DFT results

Crystal	Space group	System	Functional	Voronoi atomic spin population ρ [electrons]
4H-SiC	P63mc	C on Si's site next to Mg on Si's site, 4H polytype, charge -1, spin 1/2, on the quasi-cubic site of Si and the quasi-cubic site of Si, about C1 symmetry, nucleus: Si with 4 C at 1.86 to 1.93 Å, 1.93 Å from the atom with the most spin, mean of 2 alike	PBEsol on HSE06 geometries	0.009
monoclinic hafnia	-	tantalum-zirconium pair ($\mathrm{Ta_{Hf}}$–$\mathrm{Zr_{Hf}}$), charge 0, spin 1/2, about C1 symmetry, nucleus: Hf with 7 O at 2.05 to 2.25 Å, 4.04 Å from the atom with the most spin	DD-PBE0 on HSE06 geometries	0.006